amorphous In-Ga-Zn oxide (In:Ga:Zn = 10:1:1), In atom (neighbours O at 2.04, 2.06, 2.07 and 2.08 Å; nearest metal Ga at 2.93 Å; 2.25 Å from the defect) at an O vacancy (charge +1; the missing O was bonded to 3 In; nearest metals In at 2.0 Å, In at 2.2 Å, In at 2.3 Å, In at 3.1 Å and In at 3.6 Å); r2SCAN meta-GGA (remark: a learned potential made the glass; it may ionize in a larger cell; this form is never the stable one in HSE06); Ns↑ − Ns↓ in the atom's PAW sphere 0.012 electrons; p-orbital spin population in the atom's PAW sphere 0.013 electrons; local d spin magnetization in the PAW sphere 0.006 electrons
amorphous indium-zinc oxide (1:2 In:Zn), In atom (neighbours O at 2.09, 2.14, 2.21, 2.22, 2.23 and 2.33 Å; nearest metal Zn at 3.05 Å; 3.71 Å from the defect) at interstitial H (charge 0; as H on metal; nearest metals Zn at 1.7 Å, In at 2.2 Å, Zn at 2.3 Å, Zn at 2.7 Å and In at 3.2 Å); r2SCAN meta-GGA (remark: a learned potential made the glass; the structure isn't a minimum in HSE06; this form is never the stable one in HSE06); Ns↑ − Ns↓ in the atom's PAW sphere -0.001 electrons; p-orbital spin population in the atom's PAW sphere -0.001 electrons; local d spin magnetization in the PAW sphere 0.000 electrons